| Formula | Symmetry | System | Theory | (0001) out-of-plane strain [%] |
|---|---|---|---|---|
| ordered In₁.₅Al₀.₅O₃ | No. 146 | (0001)-plane biaxial strain: -1.6% | DFT (PBE) | 1.414 |
| LiVF₃ | No. 148 | (0001)-plane biaxial strain: +1% | DFT (PBEsol) | -0.808 |